Calculated properties

## F12MgSb2Ti in P3, #143
r2SCAN+rVV10 results
formation energy: -3.10 eV/atom

## Sc<sub>5</sub>O<sub>4</sub> in #87
r²SCAN results
formation energy: -2.78 eV/atom

## BaLaY<sub>3</sub>Si<sub>3</sub>O<sub>13</sub> in #2
r²SCAN results
formation energy: -3.54 eV/atom

## Zn<sub>3</sub>Ni<sub>13</sub>O<sub>16</sub> in #223
r2SCAN+U results
formation energy: -1.30 eV/atom